Calculated properties

Q: What does r2SCAN meta-GGA give for Ti5GeSb3 (P63/mcm)?
A: The nearest neighbours (Ti–Ge) is 2.58 Å, the nearest neighbours (Ti–Ti) is 2.76 Å and the nearest neighbours (Ti–Sb) is 2.80 Å.

Q: What does r2SCAN meta-GGA give for α-YAl3?
A: The unscreened plasma energy of free electrons is 4.44 eV, the least unscreened plasma energy over polarisations is 3.60 eV, the lowest plasmon is 14.62 eV, the sunlight absorbed by an opaque piece is 39 %, the daylight through a 10 nm film is 14 % and the width of hyperbolic range is 0.00 eV.

Task: estimate the r2SCAN meta-GGA result for Hf2IrGa3 (Cm).
Answer: mean Bader charge (Hf) 1.58 e, mean Bader charge (Ir) -1.93 e and mean Bader charge (Ga) -0.41 e

Q: What does r2SCAN+U give for SmMn7O12 (Im-3)?
A: The interband ε2 (0.5 eV) is 17, the interband ε2 (0.75 eV) is 14, the interband ε2 (1 eV) is 10, the interband ε2 (1.25 eV) is 5.4, the interband ε2 (1.5 eV) is 3.3 and the interband ε2 (2 eV) is 1.2.

Q: What does r2SCAN meta-GGA give for Mg6CuAu5 (Cmmm)?
A: The plasma frequency is 7.87 eV, the rms Fermi velocity is 12.3 ×10⁵ m/s, the resistivity times mean free path is 10.1 ×10⁻¹⁶ Ω m², the lowest plasma frequency is 7.58 eV, the highest plasma frequency is 8.11 eV and the resistivity times mean free path along best axis is 9.52 ×10⁻¹⁶ Ω m².

Q: What does r2SCAN meta-GGA give for KAg2F3 (Cmc21)?
A: The hole mass (along c) is 2.5 m_e, the hole mass (along b) is 3.8 m_e and the hole mass (along a) is 17 m_e.

Q: What does r2SCAN+U give for Mn3Cr2V(PO4)6 (P1)?
A: The magnetisation is 0.11 T.

Q: What does r2SCAN meta-GGA give for PdAuZn (Cm)?
A: The colour CIELAB (L*) is 81, the colour CIELAB (a*) is 1, the colour CIELAB (b*) is 6 and the colour CIELAB (C*) is 6.